DFT results

We ran r2SCANh on ZnSb2 [No. 14] and found that its net magnetic moment μ is 0.0 Bohr magnetons per atom.